When a C atom (in C10H10O3Y; bonded to H, O and 2 C; one of 2 alike) of the adsorbed product of the step O-Y(C5H5)2* + O3 → O-Y(C5H5)(C5H5O3)* (earlier: YCp3 binds at O-H and loses Cp as CpH) on α-cristobalite SiO2(101) with 4.9 single silanols per nm² (coverage 0.61 per nm²) is calculated with PBEsol ΔSCF on r2SCAN+rVV10 geometries (remark: its lab check passed, but had no case like this; the product may have lower forms), the core-level C 1s binding energy (from the vacuum level of the adsorbate-free surface, calibrated to one measured line) is 291.70 eV.

When a C atom (bonded to O and W, and to O of the surface) of intact adsorbed W(CO)6 on bare monoclinic HfO2(-111) (coverage 0.76 per nm²) is calculated with r2SCAN ΔSCF on r2SCAN+rVV10 geometries (remark: its lab check passed, but had no case like this; less sure, as electrons probably drifted into a level that the hole pulls down), the core-level C 1s binding energy (from the vacuum level of the adsorbate-free surface, calibrated to one measured line) is 292.28 eV.

When a C atom (in C5H7O2; bonded to 3 H and C; one of 2 alike) of reacted acetylacetone (enol) (split into C5H7O2 (on Al) and H (on O)) on clean α-Al2O3(1-102) (at a coverage of 0.82/nm²) is calculated with r2SCAN ΔSCF on r2SCAN+rVV10 geometries (remark: other products may be lower), the core-level C 1s binding energy (from the vacuum level of the adsorbate-free surface, calibrated to one measured line) is 290.42 eV.